First-principles data

[LAK on r²SCAN geometries] indium gallium oxide (amorphous, 3 In per 1 Ga), O atom (bonded to 4 In at 2.19 to 2.36 Å), defect-free, quenched sample 1 (remark: such values missed their lab check; a learned potential made the glass): electric quadrupole coupling constant C_Q of the O-17 nucleus = -1.63 MHz
[CCSD(T)//ωB97X-D3(BJ)] gas-phase dissociative ionization e⁻ + SiH2(nPr) → SiH(nPr)⁺ + H + 2 e⁻ (remark: not checked against measurements): thermochemical threshold at 0 K = 10.81 eV